Computed values

hydrogenated amorphous silicon, with 10% H (modelled as H12Si108), reaction Si-Si + HF → Si-F + H-Si of one molecule with one Si-Si bond, at one 2.45 Å bond picked for a low transition state, with the attacked Si bonded to 4 Si, and the leaving Si to 4 Si at angles of 102°, 114° and 118° to the bond, in the product; r²SCAN+rVV10 (remark: a learned potential made the glass); Bader charge of the attacked Si: 0.55 e; Bader charge of the leaving Si: 0.65 e; Bader charge of the molecule's F: -0.91 e; Bader charge of the transferred H: -0.63 e
amorphous Ga2O3, Ga atom (neighbours O at 1.86, 1.87, 1.91 and 1.92 Å; nearest metal Ga at 2.78 Å; 1.9 Å from the defect) at an O vacancy (charge +1; the missing O was bonded to 3 Ga; nearest metals Ga at 1.7 Å, Ga at 1.9 Å, Ga at 2.1 Å, Ga at 3.0 Å and Ga at 3.5 Å); r2SCAN meta-GGA (remark: a learned potential made the glass; this form is never the stable one in HSE06); net s spin on the atom (in its PAW sphere): 0.017 electrons; net p spin on the atom (in its PAW sphere): 0.020 electrons; net d spin on the atom (in its PAW sphere): 0.010 electrons
β-Si3N4(0001) surface with OH and NH densities of 6.0 and 6.0 nm⁻², respectively, reaction O-H* + Ru(EtCp)(dmpd) → O-Ru(EtCp)* + Hdmpd (Ru(EtCp)(dmpd) = (2,4-dimethylpentadienyl)(ethylcyclopentadienyl)ruthenium), 1.50 nm² periodic slab model; rev-vdW-DF2//r²SCAN+rVV10 (remark: not checked against measurements; the slab has a lower form); reaction energy (from the separated reactants to the adsorbed products): -0.26 eV; reaction energy (from the separated reactants to the separated products): 1.22 eV; desorption energy of the gaseous product: 1.48 eV
homogeneous gas reaction in which IrF6 and SiH2Cl2 swap ligands to yield IrClF5 and SiH2ClF; ωB97M-V//ωB97X-D3(BJ) (remark: not checked against measurements; DFT didn't confirm the whole path; strong spin-orbit coupling is left out); transition-state enthalpy at 298 K (relative to the separated reactants, quartet path, step 2 of 2): 56.5 kJ/mol
Hf0.5Zr0.5O2 with tungsten on 6.25% of its cation sites and charge-compensating vacancies on 3.12% of its cation sites, in the polar orthorhombic Pca2_1 phase, zero stress, single Zr15Hf14W2O64 SQS, homogeneous polarization switching via Pbcm, O ions crossing the cation planes; DFT (PBEsol) (remark: not checked against measurements); switching barrier: 143.9 meV per formula unit; energy of the reversed state relative to the start, with the dopants left in place: 2.8 meV per formula unit; spontaneous polarization (half the charge switched along c): 66.9 μC/cm²
Ga/Mo co-substituted anatase TiO2 with 2 Ga and 1 Mo on the Ti sublattice per 16 f.u., minimum-energy configuration among those examined, no residual stress, sp. gr. P-4m2; r²SCAN+rVV10 (remark: not checked against measurements); effective coordination number of Ga: 5.9; largest displacement of Ga from its ideal site: 0.02 Å; mean bond length of Mo: 1.899 Å; shortest bond of Mo: 1.871 Å; effective coordination number of Mo: 5.9; largest displacement of Mo from its ideal site: 0.00 Å
alpha-quartz SiO2 (P3_221), S dopant on an O site, total magnetization (μB): 1 for q = +1, 0 for q = 0; DD-r²SCAN; mass-weighted displacement ΔQ between the charge states (+1/0): 1.77 amu^½ Å; largest displacement of an atom between the charge states (+1/0): 0.12 Å
zinc-blende ZnS (F-43m), interstitial O, in the lowest form on its migration path; r2SCAN meta-GGA (remark: not checked against measurements); isotropic principal value of the elastic dipole (positive if it expands the crystal) (charge -2, Fermi level at the valence band top): 5.4 eV
RuAl (Pm-3m), Cl dopant on a Ru site; DFT (PBEsol) (remark: not checked against measurements); formation energy relative to that of Cl's most stable site (extreme Ru-rich limit, where a native defect costs no energy): 0.83 eV; formation energy relative to that of Cl's most stable site (extreme Al-rich limit, where a native defect costs no energy): 0.00 eV; formation energy relative to that of Cl's most stable site (chemical potentials midway between their two extremes): 0.00 eV
bare Ru(0001), reaction HfI4 → HfI3* + I* at a full inhibitor layer of aniline (bound by aniline → C6H6N* + ½ H2; 1.9 per nm²), 1.57 nm² cell, gas at 10 Pa; transition-state theory on r²SCAN+rVV10 (remark: not checked against measurements; an unconfirmed saddle; the inhibitors move aside, over an unknown barrier; with estimated vibrations); log10 of the net rate per site in s⁻¹, ignoring competing reactions (150 °C): 4.0; log10 of the net rate per site in s⁻¹, ignoring competing reactions (250 °C): 3.9; log10 of the net rate per site in s⁻¹, ignoring competing reactions (350 °C): 3.9
the gas-phase reaction CrF → Cr + F; r²SCAN-D4//PBE0-D3(BJ); bond dissociation enthalpy at 298 K: 483.4 kJ/mol
o-Hf0.5Zr0.5O2(100)/a-SiO2 heterostructure, O atom (bonded to 1 Si at 1.70 Å, 1 Zr at 2.06 Å and 1 Hf at 2.20 Å; 2.2 Å from the defect's centre; 0.1 Å into the amorphous SiO2 from the interface) at an O vacancy (charge -2; 0.3 Å into the orthorhombic Hf0.5Zr0.5O2 from the interface) in a stack; PBEsol ΔSCF on HSE06 geometries (remark: atoms' shifts narrowly missed their lab check; one small model of the interface; the alloy is an ordered stand-in; includes this model's interface dipole); core-level O 1s binding-energy shift (relative to the mean line inside the orthorhombic Hf0.5Zr0.5O2 without the defect): -0.45 eV; initial-state part of the O 1s shift (relative to the mean line inside the orthorhombic Hf0.5Zr0.5O2 without the defect): -0.74 eV; final-state (screening) part of the O 1s shift (relative to the mean line inside the orthorhombic Hf0.5Zr0.5O2 without the defect): 0.29 eV
amorphous oxide with a metal composition of In:Ga:Zn = 1:3:2, Ga atom (bonded to 4 O; 3.84 Å from the defect) at interstitial H (charge -1; as a hydroxyl; nearest metals Ga at 2.3 Å, Zn at 2.6 Å, Ga at 2.7 Å, Zn at 2.9 Å and Zn at 3.3 Å); LAK on r²SCAN geometries (remark: such values missed their lab check; a learned potential made the glass; metals trap two of the electrons, and in HSE06 such forms are almost never as stable as charge +1); quadrupole coupling C_Q of ⁷¹Ga: 9.8 MHz
surface reaction CHCC_ads → CCC_ads + H_ads on single-crystal Ni(111); harmonic transition-state theory on rev-vdW-DF2 (remark: this method missed its lab check on barriers); log10 of the forward rate constant in s⁻¹ (200 °C): 2.4; log10 of the forward rate constant in s⁻¹ (300 °C): 4.3; log10 of the forward rate constant in s⁻¹ (400 °C): 5.7; log10 of the backward rate constant in s⁻¹ (300 °C, per site at unit coverages): 6.8
polar orthorhombic (Pca21) HfO2 with Ba on 3.12% of the cation sites and compensating vacancies on 1.56% of the O sites, (001) film at +3% biaxial strain, one quasi-random Hf31BaO63 cell, single domain, axis 1 the long one and 3 along the polarization as counted from fluorite; r²SCAN+rVV10; clamped-ion piezoelectric constant e33: 0.50 C/m²; internal-strain part of the piezoelectric constant e33: -3.62 C/m²; clamped-ion elastic constant C33: 411 GPa
HfSiTe (P4/nmm), r2SCAN-optimized geometry; r²SCAN + Boltzmann transport with a constant mean free path (remark: not checked against measurements; without dispersion, so weakly bound layers or chains may lie too far apart); transverse orbital magnetoresistance Δρ/ρ (averaged over three axes, with field times mean free path at 100 T nm): 3.1 %; transverse orbital magnetoresistance Δρ/ρ (averaged over three axes, with field times mean free path at 1000 T nm): 93 %; longitudinal orbital magnetoresistance Δρ/ρ (averaged over three axes, with field times mean free path at 100 T nm): 2.8 %; longitudinal orbital magnetoresistance Δρ/ρ (averaged over three axes, with field times mean free path at 1000 T nm): 60 %